Calculated properties

We ran r2SCAN+rVV10 on Zn2SiTe4 (I-42m) and found that its ab-plane effective electron mass is 0.59 mₑ and its effective electron mass in the c direction is 0.60 mₑ.
When C20H13N3OS (P-1, no. 2) is calculated with r2SCAN+rVV10, the effective mass of electrons at an angle of 22° to the crystallographic b axis is 4.1 mₑ, the effective electron mass at 9° to the [1−1−1] direction is 9.6 mₑ and the effective electron mass at 11° to the [101] direction is 21 mₑ.
When UP2O6F2 (P-3m1) is calculated with r2SCAN+rVV10, the ab-plane effective electron mass is 5.8 mₑ.
When KCuBr2 (Cmcm) is calculated with r2SCAN+rVV10, the me* along a is 0.26 mₑ, the effective electron mass in the c direction is 0.36 mₑ and the me* along b is 0.39 mₑ.
We ran DFT-r2SCAN on Ag2HgO4 (I41/a, no. 88) and found that its ab-plane effective electron mass is 2.2 mₑ and its effective electron mass in the c direction is 4.6 mₑ.
We ran r2SCAN+rVV10 on Na2LaTmTe4 (P2/m) and found that its me* along b is 0.45 mₑ, its me* (8° from a*) is 0.46 mₑ and its electron effective mass me* at 8° from c is 0.75 mₑ.
When TlPmGeS4 (P21/m, no. 11) is calculated with r2SCAN+rVV10, the me* along b is 0.49 mₑ, the me* (16° from [100]) is 0.60 mₑ and the electron effective mass at 16° from c* is 1.4 mₑ.
We ran DFT-r2SCAN on MgHgSnS4 (Imma) and found that its me* along a is 0.13 mₑ, its effective electron mass in the c direction is 0.13 mₑ and its me* along b is 0.17 mₑ.
We ran r2SCAN+rVV10 on Pb3In2Br8 (C2/m, no. 12) and found that its me* along b is 0.40 mₑ, its effective electron mass at 19° to the [101] direction is 0.51 mₑ and its effective electron mass at 22° to the [10−1] direction is 1.0 mₑ.
When NaLiSb2S4 (C2) is calculated with DFT-r2SCAN, the me* along b is 0.28 mₑ, the me* (3° from [100]) is 0.31 mₑ and the electron effective mass at 3° from c* is 7.9 mₑ.
When C10H16N4O8P2 (P-1, no. 2) is calculated with r2SCAN+rVV10, the me* (14° from a*) is 11 mₑ and the effective mass of electrons at an angle of 15° to the crystallographic b axis is 20 mₑ.
We ran DFT-r2SCAN on BaIrTeO6 (P312, no. 149) and found that its ab-plane effective electron mass is 6.3 mₑ and its effective electron mass in the c direction is 36 mₑ.
We ran DFT-r2SCAN on LiAlGeS4 (I-4, no. 82) and found that its ab-plane effective electron mass is 0.97 mₑ and its effective electron mass in the c direction is 0.60 mₑ.
We ran r2SCAN+rVV10 on RbCuMgTe2 (Cmme, no. 67) and found that its me* along b is 0.40 mₑ, its me* along a is 0.46 mₑ and its effective electron mass in the c direction is 0.49 mₑ.
We ran DFT-r2SCAN on RaTa2O6 (Pbam, no. 55) and found that its effective electron mass in the c direction is 0.73 mₑ, its me* along b is 1.9 mₑ and its me* along a is 2.5 mₑ.
We ran r2SCAN+U on cobalt hexafluorozirconate (R-3m, no. 166) and found that its ab-plane effective electron mass is 13 mₑ and its effective electron mass in the c direction is 9.2 mₑ.